Relaxed structures from a DFT study of B at the Σ7 (111) twist grain boundary in fcc Cu

They can include metastable forms and reference structures, such as a clean host or a free molecule. Learned potentials proposed many of the starting structures, and made any amorphous part.

A periodic cell (BCu273), relaxed in r2SCAN with the first 42 atoms held:
274
Lattice="10.0342 5.7932 0 -10.0342 5.7932 0 0.9193 1.8469 27.0566" pbc="T T T"
Cu -2.649 2.04 0.041
Cu -4.966 2.892 0.038
Cu 1.723 2.892 0.038
Cu -0.711 3.716 0.015
Cu 5.978 3.716 0.015
Cu -7.898 6.226 0.034
Cu -1.209 6.226 0.034
Cu 5.481 6.226 0.034
Cu -5.994 7.833 0.041
Cu 0.696 7.833 0.041
Cu -1.621 8.685 0.038
Cu 2.634 9.509 0.015
Cu -0.296 1.278 0.087
Cu -3.052 4.601 0.088
Cu 3.637 4.601 0.088
Cu -5.489 5.315 0.107
Cu 1.201 5.315 0.107
Cu 7.89 5.315 0.107
Cu -3.64 7.071 0.087
Cu 3.049 7.071 0.087
Cu 0.293 10.394 0.088
Cu 1.228 2.668 24.914
Cu -2.705 5.989 24.91
Cu 3.984 5.988 24.91
Cu -4.551 7.746 24.891
Cu 2.138 7.746 24.891
Cu 8.828 7.746 24.891
Cu -2.117 8.461 24.914
Cu 4.572 8.461 24.914
Cu 0.64 11.782 24.91
Cu 3.565 3.552 24.982
Cu -0.69 4.374 24.962
Cu -5.063 5.232 24.956
Cu 1.626 5.232 24.956
Cu -6.964 6.836 24.963
Cu -0.274 6.836 24.963
Cu 6.415 6.836 24.963
Cu 0.22 9.345 24.982
Cu 6.91 9.345 24.982
Cu -4.034 10.167 24.962
Cu 2.655 10.167 24.962
Cu -1.718 11.024 24.956
Cu 2.635 1.79 2.118
Cu 0.254 2.635 2.111
Cu -2.135 3.439 2.107
Cu 4.553 3.438 2.105
Cu -4.518 4.268 2.131
Cu 2.17 4.268 2.133
Cu -6.936 5.101 2.114
Cu -0.247 5.101 2.115
Cu 6.442 5.102 2.112
Cu -9.312 5.947 2.129
Cu -2.622 5.945 2.128
Cu 4.066 5.946 2.126
Cu -5.019 6.753 2.13
Cu 1.671 6.754 2.131
Cu 8.361 6.754 2.132
Cu -0.708 7.584 2.117
Cu 5.981 7.583 2.118
Cu -3.091 8.429 2.107
Cu 3.599 8.429 2.108
Cu 1.21 9.233 2.106
Cu -1.173 10.063 2.132
Cu 1.205 1.523 4.182
Cu -1.181 2.347 4.18
Cu -3.568 3.168 4.18
Cu 3.12 3.169 4.18
Cu -5.962 4.003 4.179
Cu 0.727 4.003 4.182
Cu -1.663 4.826 4.178
Cu 5.024 4.826 4.172
Cu -4.05 5.654 4.183
Cu 2.638 5.655 4.185
Cu 9.329 5.658 4.186
Cu -6.443 6.481 4.18
Cu 0.247 6.483 4.182
Cu 6.936 6.482 4.181
Cu -2.139 7.317 4.176
Cu 4.549 7.314 4.175
Cu -4.526 8.139 4.173
Cu 2.164 8.142 4.173
Cu -0.222 8.966 4.179
Cu -2.617 9.798 4.175
Cu 1.681 10.622 4.177
Cu -0.229 1.247 6.246
Cu -2.616 2.07 6.246
Cu 1.684 2.899 6.245
Cu -0.706 3.728 6.246
Cu -3.095 4.549 6.238
Cu 3.594 4.55 6.238
Cu -5.482 5.381 6.241
Cu 1.206 5.383 6.246
Cu 7.897 5.382 6.24
Cu -7.872 6.211 6.242
Cu -1.182 6.21 6.237
Cu 5.504 6.208 6.232
Cu -3.571 7.037 6.233
Cu 3.113 7.041 6.232
Cu -5.96 7.862 6.239
Cu 0.732 7.868 6.24
Cu -1.658 8.694 6.234
Cu 5.027 8.685 6.236
Cu -4.051 9.519 6.231
Cu 2.639 9.524 6.241
Cu 0.253 10.35 6.241
Cu 0.248 2.629 8.309
Cu -2.142 3.45 8.312
Cu 4.552 3.447 8.298
Cu -4.53 4.259 8.289
Cu 2.163 4.275 8.306
Cu -6.911 5.115 8.307
Cu -0.224 5.112 8.309
Cu 6.465 5.108 8.288
Cu -2.612 5.928 8.284
Cu 4.062 5.943 8.277
Cu -4.997 6.761 8.3
Cu 1.685 6.771 8.304
Cu 8.374 6.762 8.312
Cu -7.388 7.589 8.306
Cu -0.695 7.593 8.295
Cu 5.982 7.577 8.305
Cu -3.09 8.419 8.288
Cu 3.586 8.424 8.297
Cu 1.205 9.255 8.311
Cu -1.176 10.072 8.297
Cu 0.732 11.734 8.3
Cu 5.011 4.87 10.306
Cu -4.044 5.6 10.316
Cu -2.122 7.306 10.322
Cu 4.522 7.332 10.348
Cu -2.604 9.806 10.339
Cu 1.213 1.536 10.354
Cu -1.187 2.352 10.383
Cu -3.58 3.134 10.376
Cu 3.128 3.169 10.375
Cu 0.731 4.01 10.374
Cu -1.65 4.83 10.366
Cu 2.628 5.66 10.351
Cu -6.403 6.5 10.378
Cu 0.273 6.496 10.372
Cu 6.951 6.472 10.383
Cu -4.504 8.148 10.363
Cu 2.146 8.168 10.378
Cu -0.239 8.964 10.387
Cu 4.068 9.8 10.367
Cu 1.699 10.644 10.365
Cu -0.69 11.443 10.357
Cu -3.515 6.827 12.318
Cu -4.074 9.735 12.34
Cu 1.671 2.91 12.439
Cu -3.008 4.444 12.406
Cu 3.612 4.579 12.388
Cu -1.13 6.241 12.392
Cu -7.834 6.296 12.39
Cu 5.485 6.341 12.392
Cu 3.048 7.02 12.401
Cu 9.795 6.992 12.39
Cu -1.763 8.674 12.449
Cu 0.32 10.321 12.415
Cu -0.662 3.727 12.461
Cu -5.461 5.354 12.454
Cu 1.223 5.36 12.473
Cu 7.954 5.36 12.46
Cu 7.438 7.835 12.482
Cu -5.902 7.911 12.479
Cu 0.71 7.887 12.475
Cu 4.979 8.722 12.455
Cu 2.659 9.562 12.459
B -4.092 8.202 13.567
Cu -2.77 9.759 14.535
Cu 2.583 2.318 14.599
Cu -1.73 3.179 14.587
Cu 0.715 4.006 14.565
Cu -3.655 4.854 14.648
Cu 2.956 5.021 14.634
Cu 7.828 6.524 14.602
Cu -5.417 6.642 14.589
Cu 1.152 6.594 14.593
Cu -0.711 8.167 14.601
Cu 5.964 8.17 14.591
Cu 1.591 9.041 14.587
Cu 4.03 9.892 14.574
Cu -0.385 10.691 14.634
Cu 2.095 11.439 14.648
Cu 0.233 1.57 14.66
Cu -1.154 5.56 14.654
Cu 5.418 5.73 14.678
Cu -2.924 7.194 14.74
Cu 3.59 7.462 14.652
Cu -5.288 9.206 14.705
Cu -0.269 2.971 16.669
Cu 2.137 3.779 16.657
Cu -2.183 4.603 16.689
Cu 0.258 5.43 16.682
Cu 6.894 5.422 16.668
Cu -6.468 5.462 16.659
Cu -4.085 6.252 16.729
Cu 2.6 6.318 16.703
Cu 9.268 6.272 16.689
Cu -8.396 7.086 16.698
Cu -1.641 7.065 16.747
Cu 4.989 7.123 16.707
Cu -6.017 7.923 16.713
Cu 0.694 7.937 16.688
Cu 7.372 7.921 16.677
Cu -3.64 8.732 16.673
Cu 3.061 8.797 16.677
Cu -1.262 9.557 16.658
Cu 5.449 9.574 16.678
Cu 1.13 10.409 16.685
Cu 4.479 4.663 16.753
Cu 1.168 2.699 18.739
Cu -3.14 3.518 18.746
Cu -0.74 4.352 18.743
Cu 1.662 5.175 18.747
Cu 6.424 6.826 18.747
Cu 8.809 7.665 18.74
Cu -2.184 8.481 18.748
Cu 0.197 9.312 18.744
Cu 2.591 10.153 18.741
Cu -1.703 10.965 18.741
Cu 3.555 3.519 18.767
Cu -5.052 5.172 18.757
Cu -2.652 5.995 18.771
Cu 4.034 6.021 18.78
Cu -6.961 6.828 18.757
Cu -0.245 6.824 18.771
Cu -4.569 7.656 18.761
Cu 2.124 7.674 18.756
Cu 4.503 8.496 18.752
Cu -4.086 10.136 18.752
Cu 0.679 11.798 18.751
Cu -1.701 3.251 20.809
Cu 0.695 4.085 20.808
Cu -3.611 4.904 20.821
Cu 3.084 4.907 20.826
Cu -1.219 5.729 20.821
Cu 5.472 5.73 20.819
Cu -5.528 6.565 20.819
Cu 1.173 6.564 20.82
Cu 7.855 6.566 20.807
Cu -3.132 7.389 20.815
Cu 3.557 7.398 20.819
Cu 10.244 7.394 20.803
Cu -7.438 8.219 20.82
Cu -0.748 8.218 20.818
Cu 5.941 8.219 20.814
Cu -5.043 9.043 20.823
Cu 1.64 9.047 20.812
Cu -2.649 9.876 20.813
Cu 4.032 9.879 20.815
Cu -0.266 10.7 20.814
Cu 2.118 11.525 20.815
Cu -0.25 2.993 22.861
Cu 2.132 3.823 22.891
Cu -2.167 4.624 22.887
Cu 4.525 4.625 22.892
Cu 0.215 5.47 22.88
Cu 6.906 5.472 22.879
Cu -4.095 6.299 22.868
Cu 2.598 6.3 22.87
Cu -8.39 7.11 22.869
Cu -1.698 7.108 22.872
Cu 4.992 7.109 22.871
Cu -6.012 7.953 22.887
Cu 0.678 7.954 22.883
Cu 7.368 7.953 22.881
Cu -3.591 8.786 22.866
Cu 3.094 8.787 22.867
Cu -1.21 9.616 22.89
Cu 5.476 9.615 22.89
Cu 1.177 10.419 22.886
Cu 3.557 11.264 22.88
Cu -0.749 12.094 22.862

A periodic cell (BCu273), relaxed in r2SCAN with the first 42 atoms held:
274
Lattice="10.0342 5.7932 0 -10.0342 5.7932 0 0.9193 1.8469 27.0566" pbc="T T T"
Cu -2.649 2.04 0.041
Cu -4.966 2.892 0.038
Cu 1.723 2.892 0.038
Cu -0.711 3.716 0.015
Cu 5.978 3.716 0.015
Cu -7.898 6.226 0.034
Cu -1.209 6.226 0.034
Cu 5.481 6.226 0.034
Cu -5.994 7.833 0.041
Cu 0.696 7.833 0.041
Cu -1.621 8.685 0.038
Cu 2.634 9.509 0.015
Cu -0.296 1.278 0.087
Cu -3.052 4.601 0.088
Cu 3.637 4.601 0.088
Cu -5.489 5.315 0.107
Cu 1.201 5.315 0.107
Cu 7.89 5.315 0.107
Cu -3.64 7.071 0.087
Cu 3.049 7.071 0.087
Cu 0.293 10.394 0.088
Cu 1.228 2.668 24.914
Cu -2.705 5.989 24.91
Cu 3.984 5.988 24.91
Cu -4.551 7.746 24.891
Cu 2.138 7.746 24.891
Cu 8.828 7.746 24.891
Cu -2.117 8.461 24.914
Cu 4.572 8.461 24.914
Cu 0.64 11.782 24.91
Cu 3.565 3.552 24.982
Cu -0.69 4.374 24.962
Cu -5.063 5.232 24.956
Cu 1.626 5.232 24.956
Cu -6.964 6.836 24.963
Cu -0.274 6.836 24.963
Cu 6.415 6.836 24.963
Cu 0.22 9.345 24.982
Cu 6.91 9.345 24.982
Cu -4.034 10.167 24.962
Cu 2.655 10.167 24.962
Cu -1.718 11.024 24.956
Cu 2.632 1.79 2.118
Cu 0.25 2.635 2.11
Cu -2.139 3.438 2.107
Cu 4.55 3.438 2.107
Cu -4.522 4.268 2.132
Cu 2.168 4.268 2.135
Cu -6.94 5.101 2.112
Cu -0.25 5.1 2.113
Cu 6.438 5.099 2.112
Cu -9.316 5.946 2.128
Cu -2.625 5.945 2.126
Cu 4.062 5.945 2.13
Cu -5.022 6.753 2.13
Cu 1.668 6.752 2.132
Cu 8.355 6.753 2.131
Cu -0.711 7.582 2.117
Cu 5.976 7.582 2.117
Cu -3.094 8.428 2.107
Cu 3.595 8.428 2.11
Cu 1.207 9.231 2.107
Cu -1.176 10.062 2.131
Cu 1.197 1.523 4.18
Cu -1.19 2.345 4.178
Cu -3.578 3.166 4.177
Cu 3.114 3.167 4.184
Cu -5.969 4.002 4.18
Cu 0.72 4.001 4.182
Cu -1.67 4.825 4.176
Cu 5.016 4.824 4.178
Cu -4.055 5.655 4.181
Cu 2.632 5.654 4.19
Cu 9.321 5.655 4.184
Cu -6.449 6.481 4.179
Cu 0.241 6.479 4.181
Cu 6.926 6.479 4.18
Cu -2.145 7.314 4.176
Cu 4.542 7.313 4.181
Cu -4.533 8.138 4.176
Cu 2.157 8.137 4.177
Cu -0.229 8.961 4.179
Cu -2.624 9.795 4.175
Cu 1.674 10.62 4.174
Cu -0.239 1.245 6.239
Cu 1.673 2.896 6.247
Cu -0.717 3.725 6.243
Cu -3.105 4.543 6.23
Cu 3.583 4.546 6.247
Cu -5.486 5.38 6.236
Cu 1.197 5.378 6.249
Cu 7.883 5.38 6.238
Cu -7.88 6.209 6.235
Cu -1.191 6.208 6.236
Cu 5.491 6.204 6.24
Cu -3.579 7.035 6.234
Cu 3.105 7.035 6.245
Cu -5.969 7.86 6.246
Cu 0.72 7.861 6.242
Cu 7.402 7.858 6.24
Cu -1.669 8.691 6.235
Cu 5.014 8.685 6.243
Cu -4.062 9.518 6.237
Cu 2.627 9.519 6.239
Cu 0.241 10.345 6.236
Cu 0.233 2.624 8.309
Cu -2.158 3.439 8.3
Cu 4.54 3.444 8.313
Cu -4.538 4.26 8.294
Cu 2.147 4.27 8.311
Cu -6.907 5.112 8.283
Cu -0.238 5.109 8.307
Cu 6.447 5.107 8.298
Cu -2.63 5.913 8.272
Cu 4.052 5.929 8.301
Cu -5.001 6.762 8.306
Cu 1.668 6.764 8.312
Cu 8.355 6.764 8.298
Cu -7.402 7.584 8.31
Cu -0.715 7.593 8.302
Cu 5.963 7.574 8.311
Cu -3.107 8.416 8.288
Cu 3.57 8.415 8.31
Cu 1.188 9.248 8.306
Cu -1.197 10.073 8.294
Cu 0.721 11.733 8.283
Cu -1.672 4.805 10.344
Cu -4.062 5.608 10.345
Cu -2.182 7.264 10.298
Cu -2.644 9.798 10.342
Cu 1.73 10.656 10.308
Cu -0.709 11.468 10.325
Cu 1.193 1.532 10.362
Cu -1.211 2.355 10.373
Cu -3.6 3.132 10.375
Cu 3.105 3.166 10.383
Cu 0.709 4.008 10.374
Cu 5.013 4.842 10.354
Cu 2.609 5.653 10.359
Cu -6.402 6.498 10.369
Cu 0.235 6.506 10.382
Cu 6.944 6.466 10.391
Cu 4.505 7.311 10.364
Cu -4.524 8.15 10.394
Cu 2.111 8.163 10.392
Cu -0.268 8.991 10.383
Cu 4.065 9.784 10.363
Cu -1.916 8.504 12.348
Cu 0.459 10.525 12.326
Cu -0.276 1.271 12.396
Cu -3.064 4.462 12.404
Cu 3.617 4.559 12.396
Cu 1.176 5.392 12.447
Cu -1.23 6.189 12.37
Cu 5.485 6.272 12.398
Cu -7.801 6.36 12.394
Cu -3.702 6.896 12.408
Cu 2.997 7.015 12.407
Cu 2.66 9.534 12.449
Cu 1.641 2.95 12.459
Cu -0.7 3.744 12.462
Cu -5.505 5.322 12.458
Cu 8.002 5.273 12.463
Cu 7.403 7.825 12.474
Cu -5.946 7.917 12.483
Cu 0.602 7.951 12.511
Cu 4.962 8.673 12.458
Cu -4.077 9.597 12.454
B -0.71 9.501 13.487
Cu 0.301 1.704 14.648
Cu 2.659 2.405 14.59
Cu -1.743 3.206 14.589
Cu 0.72 4.097 14.566
Cu -3.681 4.903 14.639
Cu -5.501 6.565 14.577
Cu 1.234 6.566 14.59
Cu 7.877 6.572 14.595
Cu 3.624 7.41 14.64
Cu 5.973 8.153 14.592
Cu -5.045 9.022 14.605
Cu 1.534 9.06 14.59
Cu -2.569 9.808 14.562
Cu 4.019 9.837 14.575
Cu 3.071 4.938 14.65
Cu -1.251 5.58 14.657
Cu 5.506 5.63 14.658
Cu -3.117 7.353 14.664
Cu -0.763 7.967 14.704
Cu -0.209 10.911 14.73
Cu 2.173 11.488 14.661
Cu -0.268 3.013 16.676
Cu 2.128 3.792 16.665
Cu -2.203 4.603 16.704
Cu 4.525 4.607 16.696
Cu -6.448 5.441 16.679
Cu 6.946 5.435 16.67
Cu 0.228 5.467 16.665
Cu -4.094 6.274 16.698
Cu 2.623 6.287 16.692
Cu 9.305 6.339 16.735
Cu -8.371 7.11 16.687
Cu -1.712 7.065 16.745
Cu 5.012 7.085 16.686
Cu -5.987 7.927 16.676
Cu 0.709 7.924 16.708
Cu 7.382 7.93 16.684
Cu -3.591 8.769 16.672
Cu 3.071 8.768 16.661
Cu -1.187 9.581 16.683
Cu 5.458 9.561 16.671
Cu 1.191 10.426 16.73
Cu 1.172 2.701 18.739
Cu 3.562 3.52 18.745
Cu -0.738 4.366 18.747
Cu -5.034 5.172 18.75
Cu 1.655 5.182 18.741
Cu -6.944 6.831 18.744
Cu 6.437 6.828 18.746
Cu -4.556 7.667 18.745
Cu 4.518 8.482 18.74
Cu -4.073 10.146 18.745
Cu -3.135 3.519 18.757
Cu -2.658 5.999 18.775
Cu 4.047 6.001 18.751
Cu -0.256 6.835 18.765
Cu 2.137 7.664 18.753
Cu 8.818 7.685 18.763
Cu -2.166 8.497 18.752
Cu 0.225 9.317 18.765
Cu 2.62 10.142 18.758
Cu -1.681 10.976 18.752
Cu 0.703 11.807 18.77
Cu -1.695 3.26 20.82
Cu 0.7 4.086 20.808
Cu -3.606 4.907 20.826
Cu 3.087 4.907 20.813
Cu -1.216 5.735 20.822
Cu 5.476 5.731 20.813
Cu -5.518 6.567 20.809
Cu 1.173 6.567 20.814
Cu 7.862 6.569 20.814
Cu -3.127 7.396 20.811
Cu 3.565 7.389 20.808
Cu 10.253 7.396 20.812
Cu -7.43 8.22 20.811
Cu -0.74 8.223 20.824
Cu 5.949 8.218 20.815
Cu -5.038 9.046 20.811
Cu 1.654 9.044 20.821
Cu -2.643 9.881 20.814
Cu 4.048 9.874 20.814
Cu -0.255 10.704 20.825
Cu 2.133 11.525 20.818
Cu -0.245 2.994 22.864
Cu 2.137 3.823 22.888
Cu -2.163 4.628 22.891
Cu 4.526 4.626 22.885
Cu 0.219 5.471 22.878
Cu 6.907 5.473 22.879
Cu -4.091 6.303 22.866
Cu 2.599 6.3 22.865
Cu -8.383 7.11 22.868
Cu -1.696 7.11 22.873
Cu 4.995 7.109 22.869
Cu -6.008 7.954 22.88
Cu 0.682 7.954 22.886
Cu 7.371 7.955 22.883
Cu -3.591 8.788 22.864
Cu 3.101 8.785 22.865
Cu -1.208 9.618 22.893
Cu 5.482 9.615 22.893
Cu 1.183 10.419 22.89
Cu 3.564 11.264 22.878
Cu -0.745 12.096 22.868

A periodic cell (BCu272), relaxed in r2SCAN with the first 42 atoms held:
273
Lattice="10.0342 5.7932 0 -10.0342 5.7932 0 0.9193 1.8469 27.0566" pbc="T T T"
Cu -2.649 2.04 0.041
Cu -4.966 2.892 0.038
Cu 1.723 2.892 0.038
Cu -0.711 3.716 0.015
Cu 5.978 3.716 0.015
Cu -7.898 6.226 0.034
Cu -1.209 6.226 0.034
Cu 5.481 6.226 0.034
Cu -5.994 7.833 0.041
Cu 0.696 7.833 0.041
Cu -1.621 8.685 0.038
Cu 2.634 9.509 0.015
Cu -0.296 1.278 0.087
Cu -3.052 4.601 0.088
Cu 3.637 4.601 0.088
Cu -5.489 5.315 0.107
Cu 1.201 5.315 0.107
Cu 7.89 5.315 0.107
Cu -3.64 7.071 0.087
Cu 3.049 7.071 0.087
Cu 0.293 10.394 0.088
Cu 1.228 2.668 24.914
Cu -2.705 5.989 24.91
Cu 3.984 5.988 24.91
Cu -4.551 7.746 24.891
Cu 2.138 7.746 24.891
Cu 8.828 7.746 24.891
Cu -2.117 8.461 24.914
Cu 4.572 8.461 24.914
Cu 0.64 11.782 24.91
Cu 3.565 3.552 24.982
Cu -0.69 4.374 24.962
Cu -5.063 5.232 24.956
Cu 1.626 5.232 24.956
Cu -6.964 6.836 24.963
Cu -0.274 6.836 24.963
Cu 6.415 6.836 24.963
Cu 0.22 9.345 24.982
Cu 6.91 9.345 24.982
Cu -4.034 10.167 24.962
Cu 2.655 10.167 24.962
Cu -1.718 11.024 24.956
Cu 2.635 1.785 2.124
Cu 0.254 2.629 2.116
Cu -2.138 3.433 2.113
Cu 4.552 3.433 2.109
Cu -4.521 4.264 2.139
Cu 2.169 4.266 2.139
Cu -6.937 5.096 2.12
Cu -0.25 5.094 2.12
Cu 6.44 5.096 2.116
Cu -9.312 5.94 2.134
Cu -2.626 5.939 2.134
Cu 4.064 5.942 2.134
Cu -5.02 6.748 2.137
Cu 1.669 6.75 2.138
Cu 8.359 6.748 2.134
Cu -0.711 7.577 2.121
Cu 5.978 7.578 2.123
Cu -3.093 8.422 2.112
Cu 3.596 8.424 2.116
Cu 1.208 9.227 2.112
Cu -1.175 10.057 2.135
Cu 1.207 1.509 4.193
Cu -1.181 2.333 4.184
Cu -3.574 3.158 4.194
Cu 3.118 3.162 4.189
Cu -5.966 3.993 4.194
Cu 0.724 3.992 4.191
Cu -1.673 4.813 4.191
Cu 5.02 4.816 4.181
Cu -4.056 5.643 4.2
Cu 9.326 5.645 4.191
Cu 2.635 5.651 4.201
Cu -6.445 6.469 4.195
Cu 0.24 6.468 4.19
Cu 6.933 6.47 4.186
Cu -2.143 7.304 4.185
Cu 4.545 7.308 4.192
Cu -4.53 8.129 4.183
Cu 2.16 8.131 4.191
Cu -0.227 8.952 4.186
Cu -2.621 9.786 4.184
Cu 1.679 10.608 4.19
Cu 5.501 6.192 6.244
Cu -3.576 7.023 6.248
Cu 7.419 7.845 6.25
Cu -1.666 8.675 6.248
Cu -4.056 9.506 6.247
Cu 0.245 10.329 6.248
Cu -0.225 1.226 6.253
Cu 1.682 2.882 6.255
Cu -0.713 3.71 6.253
Cu -3.112 4.532 6.269
Cu 3.59 4.543 6.254
Cu -5.488 5.363 6.272
Cu 1.203 5.368 6.258
Cu 7.893 5.366 6.25
Cu -7.868 6.185 6.267
Cu -1.194 6.189 6.252
Cu 3.116 7.035 6.268
Cu 0.721 7.844 6.25
Cu -5.965 7.852 6.252
Cu 5.022 8.678 6.269
Cu 2.637 9.506 6.267
Cu 0.241 2.606 8.315
Cu -2.158 3.43 8.322
Cu 4.542 3.441 8.318
Cu 2.158 4.255 8.317
Cu -0.232 5.09 8.315
Cu 6.46 5.089 8.31
Cu -2.639 5.906 8.316
Cu 4.068 5.931 8.314
Cu 8.381 6.74 8.317
Cu -5.005 6.758 8.31
Cu 1.686 6.752 8.323
Cu -7.393 7.558 8.322
Cu -0.719 7.561 8.316
Cu 5.99 7.557 8.304
Cu -3.104 8.402 8.311
Cu 1.183 9.219 8.307
Cu -1.19 10.048 8.312
Cu 0.737 11.697 8.314
Cu -4.569 4.243 8.366
Cu -6.894 5.063 8.364
Cu 3.593 8.434 8.363
Cu 1.188 1.495 10.362
Cu -1.21 2.34 10.385
Cu 3.105 3.122 10.384
Cu -3.635 3.159 10.383
Cu 0.722 3.984 10.374
Cu -1.669 4.815 10.364
Cu 5.029 4.83 10.364
Cu -4.109 5.576 10.369
Cu 2.643 5.626 10.366
Cu -6.424 6.404 10.383
Cu 0.272 6.475 10.378
Cu 6.948 6.474 10.376
Cu -2.174 7.286 10.361
Cu 4.522 7.359 10.359
Cu -4.549 8.12 10.386
Cu 2.193 8.16 10.384
Cu -0.233 8.929 10.382
Cu -2.625 9.776 10.373
Cu 1.747 10.581 10.362
Cu -0.692 11.405 10.365
B 4.055 9.805 10.482
Cu -3.02 4.496 12.424
Cu 3.651 4.485 12.409
Cu -5.486 5.314 12.408
Cu -7.895 6.263 12.403
Cu -1.181 6.252 12.383
Cu 5.494 6.266 12.381
Cu -3.636 6.948 12.4
Cu 3.06 6.944 12.418
Cu 9.743 6.963 12.403
Cu -1.719 8.668 12.45
Cu 4.958 8.703 12.385
Cu -4.034 9.525 12.449
Cu 2.687 9.526 12.387
Cu 0.32 10.283 12.402
Cu 1.629 2.883 12.454
Cu -0.684 3.725 12.451
Cu 1.216 5.335 12.458
Cu 7.91 5.335 12.455
Cu -5.971 7.839 12.469
Cu 0.729 7.852 12.467
Cu 7.401 7.853 12.466
Cu 1.614 9.051 14.549
Cu 4.035 9.867 14.545
Cu 0.269 1.641 14.639
Cu 2.633 2.39 14.592
Cu -1.747 3.251 14.582
Cu 0.691 4.074 14.569
Cu -3.662 4.958 14.636
Cu 3.028 4.955 14.632
Cu -5.504 6.569 14.561
Cu 1.186 6.583 14.582
Cu 7.87 6.582 14.579
Cu -3.074 7.434 14.634
Cu 3.613 7.433 14.644
Cu -0.709 8.188 14.588
Cu 5.963 8.19 14.553
Cu -5.088 9.04 14.581
Cu -2.653 9.867 14.563
Cu -0.316 10.752 14.625
Cu -1.23 5.673 14.657
Cu 5.458 5.67 14.652
Cu 2.116 11.468 14.668
Cu -0.272 2.996 16.663
Cu 2.12 3.797 16.661
Cu -2.188 4.628 16.686
Cu 4.502 4.626 16.684
Cu -6.456 5.46 16.663
Cu 0.231 5.462 16.667
Cu 6.918 5.46 16.664
Cu -4.083 6.305 16.677
Cu 2.608 6.304 16.68
Cu 9.294 6.304 16.677
Cu -8.378 7.114 16.688
Cu -1.686 7.115 16.682
Cu 5.004 7.114 16.678
Cu -5.994 7.939 16.666
Cu 0.698 7.947 16.662
Cu 7.378 7.943 16.661
Cu -3.614 8.788 16.661
Cu 3.074 8.792 16.656
Cu -1.225 9.592 16.657
Cu 5.463 9.588 16.651
Cu 1.156 10.418 16.682
Cu 1.169 2.71 18.736
Cu -3.133 3.531 18.738
Cu 3.558 3.531 18.74
Cu -0.738 4.366 18.738
Cu 5.951 4.365 18.737
Cu -5.034 5.189 18.733
Cu 1.655 5.191 18.736
Cu -2.649 6.018 18.743
Cu 4.04 6.018 18.742
Cu -6.947 6.843 18.74
Cu -0.257 6.845 18.738
Cu 6.43 6.844 18.737
Cu -4.562 7.677 18.735
Cu 2.128 7.679 18.734
Cu 8.815 7.678 18.734
Cu -2.175 8.503 18.734
Cu 4.515 8.502 18.73
Cu 0.213 9.325 18.739
Cu 2.607 10.159 18.735
Cu -1.691 10.984 18.735
Cu 0.694 11.81 18.743
Cu -1.697 3.26 20.806
Cu 0.698 4.094 20.803
Cu -3.604 4.916 20.809
Cu 3.085 4.916 20.809
Cu -1.217 5.741 20.807
Cu 5.472 5.741 20.806
Cu -5.52 6.574 20.803
Cu 1.169 6.576 20.803
Cu 7.858 6.575 20.802
Cu -3.129 7.4 20.8
Cu 3.56 7.401 20.798
Cu 10.249 7.4 20.799
Cu -7.433 8.228 20.808
Cu -0.744 8.228 20.807
Cu 5.945 8.228 20.807
Cu -5.041 9.053 20.806
Cu 1.648 9.054 20.805
Cu -2.647 9.887 20.803
Cu 4.042 9.886 20.802
Cu -0.26 10.709 20.809
Cu 2.127 11.533 20.807
Cu -0.247 2.997 22.859
Cu 2.135 3.827 22.885
Cu -2.164 4.631 22.883
Cu 4.525 4.63 22.882
Cu 0.217 5.476 22.874
Cu 6.906 5.476 22.873
Cu -4.092 6.305 22.86
Cu 2.598 6.305 22.86
Cu -8.386 7.114 22.865
Cu -1.697 7.114 22.865
Cu 4.993 7.114 22.864
Cu -6.009 7.958 22.879
Cu 0.68 7.958 22.878
Cu 7.369 7.958 22.878
Cu -3.592 8.79 22.859
Cu 3.098 8.79 22.859
Cu -1.21 9.62 22.885
Cu 5.48 9.62 22.885
Cu 1.18 10.424 22.883
Cu 3.562 11.268 22.874
Cu -0.747 12.098 22.86
